With r2SCAN+SOC, we obtain for the (10-10) surface of ZrAuIn (P-62m) (12.4 Å film) (remark: doubtful: it includes the strain energy of another functional's geometry) a surface energy of 1.58 J/m2.